First-principles data

Q: What does PBEsol on HSE06 geometries give for a zinc–fluorine defect pair (Zn_Si–F_i) in Si-I (charge 0, spin 1/2, about Cs symmetry, nucleus: Si with 4 Si at 2.35 to 2.36 Å, 5.77 Å from the atom with the most spin)?
A: The net spin within the atom's Voronoi cell is 0.013 electrons.

Task: estimate the HSE result for wurtzite GaN with Sc on 25% of the cation sites, with the dopants filling whole columns along c (stress-free, Ga36Sc12N48 cell) (remark: this method missed its lab check).
Answer: calculated band-gap energy (counting any defect levels) 3.65 eV

Task: estimate the HSE result for nitrogen incorporated in place of oxygen in a low-density amorphous InGaZnO4 network (mass density 5.53 g/cm³) (O site with original O–In bond lengths of 2.13, 2.16, 2.22 and 2.34 Å, E_F at the CBM, referenced to ½N2 and ½O2) (remark: a learned potential made the glass; not checked against measurements, and a related check on crystals missed; a single hole may be bound too weakly; one site in one model).
Answer: defect formation energy, q = 0 4.75 eV

Q: What does rev-vdW-DF2 give for an ordered monolayer of the carboxylic acid C5H10O2 (R-COOH → RCOO* + H*, R = butyl, H* on a surface anion) on unmodified ZrO2(-111) in the monoclinic phase (2-molecule cell, 4.51 molecules/nm²) (remark: this kind of calculation missed its lab check)?
A: The height of the monolayer's topmost atom above that of the uncoated surface, excluding hydrogen atoms is 6.5 Å.

Task: estimate the r2SCAN+rVV10//rev-vdW-DF2 result for Ti(CH3)/TiSi(210) (Si termination, lattice parameters b < c < a) (remark: the same calculation in rev-vdW-DF2 missed its lab check).
Answer: formation energy w.r.t. Ti(s) + CH4(g) + H2(g) 0.72 eV

Q: What does ωB97M-V/SMD//B3LYP-D4 give for the third transition state in the aqueous cleavage of the Ge-O bond of Ge(OH)3-OSi(OH)3 (a cluster model of SiGe's oxide) by acid hydrolysis with H3O⁺ (3 further explicit waters, etchant at 1 mol/L, associative path; at this point: Ge-O breaks and H transfer)?
A: The bond order (Wiberg) of the Ge–O linkage to the departing fragment is 0.17, the IAO atomic charge at the Ge centre is 1.78 e and the IAO-derived partial atomic charge on the O being displaced is -0.85 e.

Q: What does r2SCAN+rVV10 give for Er-doped polar orthorhombic HfO2 (Pca2₁) with Er on 6.25% of cation sites and charge-compensating vacancies on 1.56% of O sites ((111) film, ε_xx = ε_yy = +2%, single SQS cell (Hf30Er2O63))?
A: The mean Bader charge on Er atoms is 2.21 e, the mean Bader charge on Hf atoms is 2.73 e and the mean Bader charge on O atoms is -1.37 e.

Task: estimate the r2SCAN on HSE06 geometries result for a germanium–nitrogen defect pair (Ge_Si–N_O) in quartz (SiO2) (space group P3221) (charge 0, spin 1/2, about C1 symmetry, nucleus: Si with 3 O at 1.60 to 1.61 Å and 1 N at 1.71 Å, 1.71 Å from the atom with the most spin).
Answer: net spin within the atom's Voronoi cell 0.004 electrons

Q: What does RPBE//rev-vdW-DF2 give for SiH3SiH2 adsorbed on the Rh(111) surface precovered with 6.0 × 10^14 Cl atoms/cm² (A = 1.01 nm²) (remark: the same calculation in rev-vdW-DF2 missed its lab check on clean surfaces; a bond is so stretched that an adsorbate may be little more than its pieces; an adsorbed state may be short-lived)?
A: The formation energy referenced to gas-phase SiH4 and H2 is -1.45 eV.

Q: What does RPBE//rev-vdW-DF2 give for Al(C2H5)I2(ads) on Al-terminated CuAl2(001), θ phase (remark: the same calculation in rev-vdW-DF2 missed its lab check)?
A: The chemisorption or physisorption energy (negative if bound) is -1.08 eV and the formation energy relative to Al(s), CH4(g), HI(g) and H2(g) is -1.40 eV.

Q: What does PBEsol + Boltzmann transport with a constant mean free path give for Zr2Cd (space group I4/mmm) (r2SCAN structure) (remark: not checked against measurements)?
A: The orbital magnetoresistance with the field perpendicular to the current (three-axis average, field × mean free path = 100 T nm) is 1.9 %, the orbital magnetoresistance with the field perpendicular to the current (three-axis average, field × mean free path = 1000 T nm) is 67 %, the ordinary (orbital) longitudinal magnetoresistance averaged over three axes at a field–mean-free-path product of 100 T nm is 0.88 % and the ordinary (orbital) longitudinal magnetoresistance averaged over three axes at a field–mean-free-path product of 1000 T nm is 19 %.

Q: What does RPBE//rev-vdW-DF2 give for AlHI adsorbed on Al/Rh-terminated RhAl(110) (remark: the same calculation in rev-vdW-DF2 missed its lab check; a bond is so stretched that an adsorbate may be little more than its pieces)?
A: The E_form (ref. Al(s), HI(g)) is -2.53 eV.

Q: What does r2SCAN+rVV10 give for a single Ru adatom on Ru(0001) with Al in a quarter of its top layer (remark: not checked against measurements; functionals disagree on its spin; the slab's magnetism may be an artefact; the added element's arrangement is assumed)?
A: The adatom migration barrier for hopping in the most favourable direction is 0.601 eV.

Task: estimate the r2SCAN+rVV10 with PBEsol's Born charges and ε∞ result for rutile-type TiO2 with 2 substitutional Al on the Ti sublattice and 1 vacancy on the O sublattice per 8-formula-unit cell (lowest arrangement found, (110) film strained 50% of the way to the lattice of RuO2, space group Cm, the ideal rutile cell's axes a ≤ b, single domain at 0 K and fixed strain) (remark: this method missed its lab check; undoped rutile TiO2 comes out much too soft).
Answer: minimum eigenvalue of the total (electronic + ionic) dielectric tensor 30.2, second-largest eigenvalue of the total (electronic + ionic) dielectric tensor 30.5 and maximum static dielectric eigenvalue ε_max 92.0

Q: What does scalar-relativistic LDA give for the Sr + Bi system (two neutral atoms in free space) (lowest state found, E(AB) − E(A) − E(B)) (remark: not checked against measurements; lacks spin-orbit coupling, which matters here)?
A: The V(r = 1.1 Å) is 193.1 eV, the V(r = 1.2 Å) is 130.9 eV, the V(r = 1.3 Å) is 89.87 eV, the V(r = 1.4 Å) is 61.90 eV, the V(r = 1.5 Å) is 42.67 eV and the V(r = 1.6 Å) is 29.36 eV.

Task: estimate the HSE result for iron incorporated on the silicon sublattice (Fe_Si) in 3C-SiC (lowest-energy configuration for each charge state) (remark: it may have changed its form; not checked against measurements).
Answer: formation energy at -1% strain under [110] uniaxial stress relative to the unstrained crystal, charge state 0, energetically most favourable orientation -31 meV